PBEsol predicts that a (11-20)-oriented surface of ordered Mg0.25Cd0.75S0.25Te0.75 (space group R3m) (8.9 Å thin film) has an EA of 3.94 eV.